La2FeAlO6 [No. 148] by r2SCAN+U -> mean local plus induced spin moment per Fe atom 5 Bohr magnetons
FeInTeO6 [P42nm] by r2SCAN+U -> mean local plus induced spin moment per Fe atom 5 Bohr magnetons
MnTiMoO6 [No. 102] by r2SCAN -> mean local plus induced spin moment per Mn atom 4.21 Bohr magnetons, mean local plus induced spin moment per Mo atom 0.77 Bohr magnetons
Ca5CuO6 [No. 12] by r2SCAN+U -> mean local plus induced spin moment per Cu atom 1 Bohr magnetons
BiAlRhO6 [No. 163] by r2SCAN -> mean local plus induced spin moment per Rh atom 1 Bohr magnetons
La2MgIrO6 [No. 14] by r2SCAN -> mean local plus induced spin moment per Ir atom 1 Bohr magnetons
Cr2GeC [No. 166] by r2SCAN (remark: With all its spins parallel, the crystal lies 30 meV per spin above this order in r2SCAN, which is far more than in the model. So its spins don't follow the model, and none of these values can be relied on) -> mean local plus induced spin moment per Cr atom 2.22 Bohr magnetons
CaCoN3 [No. 12] by r2SCAN (remark: With all its spins parallel, the crystal lies 86 meV per spin above this order in r2SCAN, which is far less than in the model. So its spins don't follow the model, and none of these values can be relied on) -> mean local plus induced spin moment per Co atom 0.77 Bohr magnetons
EuLuCuS3 [No. 63] by r2SCAN+U -> mean local plus induced spin moment per Eu atom 6.99 Bohr magnetons
V6MnFe [P4/mmm] by r2SCAN -> mean local plus induced spin moment per Mn atom 1.75 Bohr magnetons, mean local plus induced spin moment per Fe atom 1.63 Bohr magnetons
Ca2SnRuO6 [No. 14] by r2SCAN -> mean local plus induced spin moment per Ru atom 2 Bohr magnetons
Na3CrCl6 [No. 163] by r2SCAN+U -> mean local plus induced spin moment per Cr atom 3 Bohr magnetons
Cs2Mn2Cl7 [No. 65] by r2SCAN -> mean local plus induced spin moment per Mn atom 4.45 Bohr magnetons
NiAlAtO6 [No. 102] by r2SCAN+U -> mean local plus induced spin moment per Ni atom 2 Bohr magnetons
Cs2TiI5 [No. 107] by r2SCAN+U+rVV10 -> mean local plus induced spin moment per Ti atom 1 Bohr magnetons
monoclinic V2O3 by r2SCAN -> mean local plus induced spin moment per V atom 1.8 Bohr magnetons
LaCuTa2O7Cl [No. 123] by r2SCAN+U -> mean local plus induced spin moment per Cu atom 1 Bohr magnetons
Fe2AlSi [No. 123] by r2SCAN -> mean local plus induced spin moment per Fe atom 0.18 Bohr magnetons
RbCo2ScBr8 [C2/m] by r2SCAN+U+rVV10 -> mean local plus induced spin moment per Co atom 3 Bohr magnetons
BaEr2CoO5 [No. 62] by r2SCAN+U -> mean local plus induced spin moment per Co atom 3 Bohr magnetons
K2VCl6 [No. 71] by r2SCAN+U+rVV10 -> mean local plus induced spin moment per V atom 1 Bohr magnetons
HfFeGe [No. 129] by r2SCAN -> mean local plus induced spin moment per Fe atom 2.55 Bohr magnetons
CdCrF6 [No. 148] by r2SCAN+U -> mean local plus induced spin moment per Cr atom 2 Bohr magnetons
Cu2NiO4 [No. 88] by r2SCAN+U -> mean local plus induced spin moment per Ni atom 2 Bohr magnetons
Li2MnSnO4 [No. 119] by r2SCAN -> mean local plus induced spin moment per Mn atom 4.92 Bohr magnetons
TaCo4Zn [No. 216] by r2SCAN -> mean local plus induced spin moment per Co atom 1.3 Bohr magnetons
Na3LaMn3O3(AsO4)3 [P63/m] by r2SCAN+U -> mean local plus induced spin moment per Mn atom 4 Bohr magnetons
Li3Gd(BO3)2 [P21/c] by r2SCAN -> mean local plus induced spin moment per Gd atom 7 Bohr magnetons
GdY3V4O16 [No. 21] by r2SCAN -> mean local plus induced spin moment per Gd atom 7 Bohr magnetons
CsNaCoCl4 [No. 11] by r2SCAN+U+rVV10 -> mean local plus induced spin moment per Co atom 3 Bohr magnetons
LaVGe3 [No. 194] by r2SCAN -> mean local plus induced spin moment per V atom 1.55 Bohr magnetons
Na4OsO5 [No. 79] by r2SCAN -> mean local plus induced spin moment per Os atom 2 Bohr magnetons